Q: What does DFT (r2SCAN) give for ilmenite-type zinc metagermanate?
A: The bulk modulus is 195 GPa.

Q: What does r2SCAN+U give for Sb2O5 (antimony(V) oxide) (space group C2/c) (spin-paired calculation)?
A: The bulk modulus is 151 GPa.

Task: estimate the DFT (PBE) result for LaPt2B (space group P6222) (spin-paired calculation).
Answer: bulk modulus 129 GPa

Task: estimate the r2SCAN+rVV10 result for K2Na13Bi5 (space group Immm).
Answer: bulk modulus 21 GPa

Q: What does DFT (r2SCAN) give for RbCuCl2 (space group Pa-3)?
A: The bulk modulus is 10 GPa.

Task: estimate the r2SCAN+rVV10 result for Tl4(SeO3)(SeO4) (space group Cm).
Answer: bulk modulus 29 GPa

Q: What does DFT (r2SCAN) give for kyawthuite (bismuth antimonate) (space group C2/c)?
A: The bulk modulus is 99 GPa.

Task: estimate the r2SCAN+rVV10 result for RbCoO2 (space group I-42d).
Answer: bulk modulus 65 GPa